First-principles data

[r2SCAN+rVV10] initially bare Al(100), after adsorbing 18.9 O per nm², 1.27 nm² cell (remark: a rebuilt layer, which a real surface needn't reach; from a provisional projection): mean ICOHP per O-Al bond, added O with 3 Al neighbors = -5.52 eV, mean ICOBI per O–Al bond, added O with 3 Al neighbours = 0.52